DFT results

Calculations on Ta2Hf6Si2GeC (C2) with optB86b-vdW (remark: doubtful: it includes the strain energy of another functional's geometry) yield a formation energy of -0.49 eV per atom. Calculations on Ta2PtS2Se4 (C2/m) with SevenNet-0 (machine-learned potential) (remark: doubtful: it includes the strain energy of another functional's geometry) yield a formation energy of -0.76 eV per atom. Calculations on Zr12C6AsP2Se3 (P-62m) with SevenNet-0 (machine-learned potential) yield a formation energy of -1.15 eV per atom. Calculations on ordered Mo0.25W0.75Pt2 (C2/m) with PBEsol yield a formation energy of -0.38 eV per atom. Calculations on ordered InP0.5As0.25Sb0.25 (Amm2) with r2SCAN yield a formation energy of -0.31 eV per atom. Calculations on Ra2TeH2 (I4/mmm) with TPSS (remark: doubtful: it includes the strain energy of another functional's geometry) yield a formation energy of -1.01 eV per atom. Calculations on Hf6Sb2As (P-62m) with r2SCAN yield a formation energy of -0.62 eV per atom. With PBEsol, we obtain for Al2Pd11NiTa2 (I4/mmm) a formation energy of -0.61 eV per atom. Calculations on CuHf6Te2 (P-62m) with r2SCAN yield a formation energy of -0.42 eV per atom. With AM05, we obtain for La3In2Ge (P-3m1) (remark: doubtful: it includes the strain energy of another functional's geometry) a formation energy of -0.57 eV per atom. Calculations on MgS2C2O6F6 (R-3) with LAK (remark: doubtful: it includes the strain energy of another functional's geometry) yield a formation energy of -1.80 eV per atom. With r2SCAN, we obtain for In2AuPd (P-3m1) a formation energy of -0.41 eV per atom.